DFT results

Q: What does RPBE give for CsTlF3 (space group Fm-3m)?
A: The calculated smallest direct gap is 2.347 eV.